Computed values

tetragonal LiZn₂GaS₄ (I4̄2m) was studied in MACE-MPA-0+D3(BJ) (machine-learned potential), where its volume equals 19.5 Å³ per atom.
orthorhombic ordered AlTa₀.₅Nb₀.₅O₄ (Pnc2) (at p = 12 GPa) was studied in TPSS, where its hole mass (harmonic mean over directions) equals 1.408 m_e.
trigonal ordered GaP₀.₅As₀.₃₇₅Sb₀.₁₂₅ (P3m1) was studied in GFN1-xTB (tight binding), where its elastic constant C44 equals 25.28 GPa, its Poisson's ratio (Hill average) equals 0.314, its Vickers hardness (empirical estimate) equals 4.021 GPa, its longitudinal speed of sound in a polycrystal equals 4.679 km/s, its transverse speed of sound in a polycrystal equals 2.436 km/s and its elastic Debye temperature equals 282.2 K.
Within BEEF-vdW, tetragonal IrPtNi₃Al₅ (P4mm) is found to have a formation energy of -0.77 eV per atom.
monoclinic PdNi₂AsTe (P2₁/m) was studied in AM05, where its calculated band gap equals 0.00 eV.
Ni3In2Te2 (C2/m) (+0.5% biaxial strain in the (100) plane) was studied in r²SCAN, where its volume equals 19.5 Å³ per atom.
Fe3As (P63/mmc) was studied in MACE-MPA-0 (machine-learned potential), where its formation energy equals 0.02 eV per atom.
Within vdW-DF, FeRu3Al12 (Amm2) (-2.25% biaxial strain in the (001) plane, other dimensions held) is found to have a calculated band gap of 0.00 eV.
monoclinic Au₂MnF₆ (C2/m) was studied in HSE (remark: doubtful: it includes the strain energy of another functional's geometry), where its formation energy equals -1.54 eV per atom.
hexagonal ZrAuSn (P6₃/mmc) was studied in PET-OMAD-S (machine-learned potential) (remark: without LO-TO splitting), where its highest zone-center phonon frequency equals 188 cm⁻¹.
Within BLYP, orthorhombic Nb₂O₅ (niobium pentoxide) (Pnma) (remark: doubtful: it includes the strain energy of another functional's geometry) is found to have a formation energy of -2.72 eV per atom. In the lab, Nb2O5 (phase not stated) shows a formation enthalpy of -463.2 kcal/mol, or -2.869 eV/atom (298 K).
monoclinic Fe₅Co₂ (C2/m) was studied in EAM (force field), where its bulk modulus equals 180 GPa.